Simulation summary

Formula, Case, Method, Remark, Enthalpy at 298 K with respect to the infinitely separated reactants [kJ/mol]
reactant complex of the gas-phase ligand exchange Ta((CH3)3CN)(N(CH3)2)3 + Al(CH3)3 → Ta((CH3)3CN)(N(CH3)2)2(CH3) + Al(N(CH3)2)(CH3)2, singlet state, PW6B95-D3(BJ)//ωB97X-D3(BJ), not checked against measurements, -100.4
complex between the products HfCl4 and HF of the gas-phase HfCl3F + HCl protolysis, singlet state, r²SCAN-D4//ωB97X-D3(BJ), not checked against measurements, -3.6
the reactant complex of the gas-phase protolysis BBr3 + CH3CH(CH3)OH → BBr2OCH(CH3)2 + HBr, singlet, r²SCAN-D4//ωB97X-D3(BJ), not checked against measurements, -61.4
encounter complex of Ti(CH3)Cl3 and (CH3)3CNH2 in the gas-phase protolysis yielding Ti((CH3)3CNH)Cl3 and CH4, singlet state, PW6B95-D3(BJ)//ωB97X-D3(BJ), not checked against measurements, -57.8
the reactant complex of the gas-phase protolysis ScBr2Cl + HCl → ScBrCl2 + HBr, singlet, PW6B95-D3(BJ)//ωB97X-D3(BJ), not checked against measurements, -56.3
intermediate species in the gas-phase formation of Hf(GeH2I)I3 from HfI4 and GeH2 via insertion, off-path singlet with both the original and the newly formed bonds, PBE0-D3(BJ)//ωB97X-D3(BJ), not checked against measurements, -147.9
the reactant complex of the gas-phase ligand exchange WH2Cl4 + AlH3 → WH3Cl3 + AlH2Cl, singlet, PW6B95-D3(BJ)//ωB97X-D3(BJ), not checked against measurements, -118.0
reactant complex of the gas-phase ligand exchange Ir(acac)(cod) + BCl3 → Ir(cod)Cl + BCl2OC(CH3)(CHC(CH3)(O)), "singlet; acac: acetylacetonate, cod: 1,5-cyclooctadiene", r²SCAN-D4//ωB97X-D3(BJ), not checked against measurements, -26.1
product adduct of the vapor-phase abstraction step Hf(CH3O)4 + O → Hf(CH3O)3(HCHO) + OH, in the S = 1 spin state, PW6B95-D3(BJ)//ωB97X-D3(BJ), not checked against measurements, -109.5
reactant complex for gas-phase oxidative addition of H2S to MoCl4 to give MoH(SH)Cl4, in the S = 1 spin state, ωB97M-V//ωB97X-D3(BJ), not checked against measurements, -46.8
the reactant complex of the gas-phase abstraction W((CH3)3CN)2(N(CH3)2)2 + H → W((CH3)3CN)2(CH3NCH2)(N(CH3)2) + H2, doublet, PBE0-D3(BJ)//ωB97X-D3(BJ), not checked against measurements, -40.5